PW6B95-D3(BJ)//ωB97X-D3(BJ) gives gaseous Co(CH3NC(CH2)NCH3)(Me-amd) (Me-amd: N,N'-dimethylacetamidinate) (remark: a ground state's spin is unsure) an energy of the triplet relative to the quintet of -14.2 kJ/mol.